r2SCAN+rVV10 predicts that the reaction OH* + Hacac → acac* + H2O (Hacac = acetylacetone (enol)) on methylated amorphous SiO2 (a model of SiOCH), with 2.8 Si-CH3 and 1.4 OH per nm² (1.45 nm² cell) (remark: one patch of a glass that a learned potential made; the slab may have a lower form) has a length of the new Si-O bond in the product of 1.63 Å.